First-principles data

Compound & Space group & System & Method & Remark & Result \\
\hline
RbAu & Pm-3m & Pt substituting for Au, 25% Pt & r2SCAN & doubtful: the moment doesn't fit the electron count, so bands are partly filled on this k-mesh & theoretical gap between filled and empty levels 0.000 eV \\
Cd4SeTe3 & P3m1 & Sb substituting for Te (site 2 of 3), 16.7% Sb & PBE & - & theoretical gap between filled and empty levels 0.000 eV \\
ordered Ba0.5Sr0.5Al4 & C2/m, no. 12 & - & PBEsol+D3 & - & theoretical gap between filled and empty levels 0.000 eV \\
In4AsN3 & P-43m & neutral F interstitial, 32-atom cell & PBEsol & - & theoretical gap between filled and empty levels 0.000 eV \\
ordered InP0.5As0.5 & I-42d, no. 122 & neutral phosphorus-on-indium antisite (PIn), 32-atom cell & PBEsol+D3(BJ) & - & theoretical gap between filled and empty levels 0.000 eV \\
AgFeMo2O8 & P2 & neutral O vacancy (site 1 of 4), 24-atom cell & LDA+U & not the ground state & theoretical gap between filled and empty levels 0.629 eV \\
ordered Ge0.25Si0.75 & P3m1, no. 156 & neutral vacant silicon site (VSi) (site 7 of 9), 48-atom cell & HSE06 & doubtful: the moment doesn't fit the electron count, so bands are partly filled on this k-mesh & theoretical gap between filled and empty levels 0.000 eV; net spin moment of the cell 0.518 μB; largest spin moment on one atom 0.075 μB \\
Bi1 Sb1 Se1 Te2 & R3m, no. 160 & under +2.4% of biaxial strain in the (0001) plane & PBE+D3(BJ) & - & theoretical gap between filled and empty levels 0.144 eV \\
Al1 As2 In2 Sb1 & I-4m2, no. 119 & neutral aluminum-on-antimony antisite (AlSb), under -3% of biaxial strain in the (001) plane (on the ordered crystal's own axes), 30-atom cell & PBE+D3(BJ) & - & theoretical gap between filled and empty levels 0.000 eV \\
Ga3 Ge4 Te4 Tl1 & P1, no. 1 & neutral germanium interstitial (Ge_i), 24-atom cell & LDA & - & theoretical gap between filled and empty levels 0.000 eV \\
InGaN2 & P3m1 & neutral In vacancy, under -1% of biaxial strain in the (0001) plane (on the ordered crystal's own axes), 36-atom cell & PBE & - & theoretical gap between filled and empty levels 0.047 eV \\
Hf2 S7 Sn2 Te1 & Cm, no. 8 & - & WC & - & theoretical gap between filled and empty levels 0.023 eV \\
Co1 F4 Na1 & Cmmm, no. 65 & oxygen replacing fluorine (OF) (next to 1 Co), 6.25% O & HSE06 & - & theoretical gap between filled and empty levels 3.103 eV; net spin moment of the cell 13 μB; largest spin moment on one atom 3.296 μB \\
zinc tin nitride & R3m, no. 160 & copper replacing zinc (CuZn), 1 in 7 & PBEsol & doubtful: the moment doesn't fit the electron count, so bands are partly filled on this k-mesh & theoretical gap between filled and empty levels 0.000 eV \\
Ge2 Sn1 & P-6m2, no. 187 & - & PBEsol & - & theoretical gap between filled and empty levels 0.000 eV \\
ordered MoS0.5Se1.5 & P3m1, no. 156 & neutral vacant sulfur site (VS), 24-atom cell & PBEsol & - & theoretical gap between filled and empty levels 0.077 eV \\
chalcopyrite copper gallium diselenide & - & neutral gallium-on-copper antisite (GaCu), 32-atom cell & PBEsol+D3 & - & theoretical gap between filled and empty levels 0.000 eV \\
Ta2Nb3P5 & P-6m2 & - & r2SCAN+rVV10 & - & theoretical gap between filled and empty levels 0.000 eV \\
indium antimonide-I & - & gallium replacing indium (GaIn), 1 in 16 & PBE+D3(BJ) & - & theoretical gap between filled and empty levels 0.000 eV \\
Bi2 Sb2 Se3 Te3 & Cm, no. 8 & - & rVV10 & - & theoretical gap between filled and empty levels 0.196 eV \\
gallium antimonide & I-4m2, no. 119 & neutral vacant gallium site (VGa), under +3% of biaxial strain in the (001) plane, 32-atom cell & WC & - & theoretical gap between filled and empty levels 0.000 eV \\
ordered Si0.5Ge0.5 & P-6m2, no. 187 & manganese replacing silicon (MnSi), 1 in 18 & PBE & - & theoretical gap between filled and empty levels 0.000 eV \\
Al7P2As5 & R3m & Ge substituting for Al (site 5 of 7), 14.3% Ge & PBE & - & theoretical gap between filled and empty levels 0.000 eV \\
Ga3AlAs2Sb2 & Pmm2 & neutral Ga vacancy (site 2 of 3), 32-atom cell & PBEsol+D3 & - & theoretical gap between filled and empty levels 0.000 eV \\